Q: What does DFT (r2SCAN) give for chalcopyrite CuBSe2 (space group I-42d) (+0.5% biaxial strain in the (001) plane)?
A: The static relative permittivity is 9.9.

Q: What does DFT (r2SCAN) give for LaY2LuO6 (space group P3m1) (-1.5% biaxial strain in the (0001) plane, other dimensions held)?
A: The static relative permittivity is 18.6.

Q: What does DFT (r2SCAN) give for Cs2GeCl5I (space group I4mm) (+0.75% biaxial strain in the (110) plane)?
A: The static relative permittivity is 6.5.

Q: What does DFT-PBEsol give for Tl2Ti2O7 (space group C2/m)?
A: The static relative permittivity is 17.1.

Task: estimate the DFT-PBEsol result for MgBiSe<sub>2</sub>Br (space group C2/m).
Answer: static relative permittivity 23.6

Task: estimate the r2SCAN+D3(BJ) result for Ba2SrLu4O9 (space group R3).
Answer: static relative permittivity 21.0

Task: estimate the DFT (r2SCAN) result for Li<sub>2</sub>LuO<sub>6</sub>Cl (space group R-3) (under an applied pressure of 8 GPa).
Answer: static relative permittivity 14.0

Task: estimate the DFT (r2SCAN) result for Zn₃CaSeTeS₂ (space group Pmm2).
Answer: static relative permittivity 9.0

Task: estimate the DFT-PBEsol result for ordered Ca<sub>0.25</sub>Sr<sub>0.75</sub>S (space group P4/mmm).
Answer: static relative permittivity 12.4

Q: What does DFT-PBEsol give for Rb<sub>3</sub>CdH<sub>5</sub> (space group I4/mcm) (+0.8% biaxial strain parallel to (001))?
A: The static relative permittivity is 9.2.

Task: estimate the DFT-PBEsol result for KBr<sub>2</sub> (space group R-3m).
Answer: static relative permittivity 10.8

Task: estimate the DFT (r2SCAN) result for ordered Mg<sub>0.4</sub>Cd<sub>0.2</sub>Zn<sub>0.4</sub>Se (space group R3m) (+1.5% equibiaxial strain in (0001), other strain components zero).
Answer: static relative permittivity 8.9